Simulation summary

PET-OMAD-S (machine-learned potential) predicts that Ba2MgSe2Cl2 [I4/mmm] has a heat of formation of -1.97 eV per atom.

DFT-r2SCAN predicts that MgScIrRh [F-43m] has a heat of formation of -0.83 eV per atom.

DFT-PBEsol predicts that In2GeS [I-42d] has a heat of formation of -0.21 eV per atom.

r²SCAN+D3(BJ) predicts that CdMg2Se3 [Immm] has a heat of formation of -1.20 eV per atom.

DFT-HSE06 predicts that CsKLi2Sn2S4 [Cm] has a heat of formation of -1.03 eV per atom.

DFT-r2SCAN predicts that VReS3Se [P3m1] (remark: doubtful: it includes the strain energy of another functional's geometry) has a heat of formation of -0.65 eV per atom.

revTPSS predicts that ScInBiO2 [I4mm] (remark: doubtful: it includes the strain energy of another functional's geometry) has a heat of formation of -1.71 eV per atom.

DFT (LDA) predicts that Sr2LuBiO6 [Fm-3m] (remark: doubtful: it includes the strain energy of another functional's geometry) has a heat of formation of -2.73 eV per atom.

AM05 gives ZrTaP [P-62m] a heat of formation of -1.00 eV per atom.

OFR2 predicts that Sr2AuCu [Amm2] (remark: doubtful: it includes the strain energy of another functional's geometry) has a heat of formation of -0.41 eV per atom.

DFT (LDA) predicts that Zn5Se2S2Te [Imm2] (remark: doubtful: it includes the strain energy of another functional's geometry) has a heat of formation of -0.67 eV per atom.

TM gives Au5In [P-62m] (remark: doubtful: it includes the strain energy of another functional's geometry) a heat of formation of -0.10 eV per atom.

DFT (LDA) predicts that TaNbRu [I4mm] (remark: doubtful: it includes the strain energy of another functional's geometry) has a heat of formation of -0.20 eV per atom.

DFT-r2SCAN gives WPt [Pmma] a heat of formation of -0.24 eV per atom.

DFT-HSE06 predicts that TiAu4Zn3 [P4/mmm] (remark: doubtful: it includes the strain energy of another functional's geometry) has a heat of formation of -0.28 eV per atom.

DFT-HSE06 gives TaSi2C3 [P3m1] (remark: doubtful: it includes the strain energy of another functional's geometry) a heat of formation of -0.03 eV per atom.

LAK gives In6PAs4Sb [P3m1] a heat of formation of -0.40 eV per atom.

DFT-PBEsol predicts that RbBaHgSb [F-43m] has a heat of formation of -0.63 eV per atom.

DFT-PBEsol predicts that K2AlInO4 [P2/m] has a heat of formation of -1.98 eV per atom.

DFT-r2SCAN gives Cs2Rb2OBr2 [I4/mmm] a heat of formation of -1.70 eV per atom.

DFT-r2SCAN gives Sc2SiSe [R-3m] a heat of formation of -1.33 eV per atom.

DFT-HSE06 gives Ru3CN2 [Amm2] a heat of formation of 0.78 eV per atom.

PBEsol+SOC gives Li2AcBSeS3 [Cm] (remark: doubtful: it includes the strain energy of another functional's geometry) a heat of formation of -1.31 eV per atom.

optPBE-vdW gives Sc4Ru [I4/m] a heat of formation of -0.30 eV per atom.

DFT-HSE06 gives Li2InAlTe4 [I-4] a heat of formation of -0.82 eV per atom.

PBEsol+D3 predicts that Al6P3As2Sb [P-4m2] (remark: doubtful: it includes the strain energy of another functional's geometry) has a heat of formation of -0.41 eV per atom.

DFT-HSE06 gives ZrNiGe [P63mc] a heat of formation of -0.89 eV per atom.

DFT-HSE06 gives SrAg2Ga2 [I4/mmm] a heat of formation of -0.31 eV per atom.

DFT-r2SCAN gives NbSnO4 [P213] (remark: doubtful: two programs disagree under PBEsol) a heat of formation of -2.06 eV per atom.

AM05 gives LaPt4Zn2 [I4/mmm] (remark: doubtful: it includes the strain energy of another functional's geometry) a heat of formation of -0.63 eV per atom.

DFT-r2SCAN predicts that stannite Ag2CdGeSe4 [I-42m] has a heat of formation of -0.37 eV per atom.

AM05 predicts that vacancy-ordered double perovskite Cs2PbCl6 [Fm-3m] has a heat of formation of -1.33 eV per atom.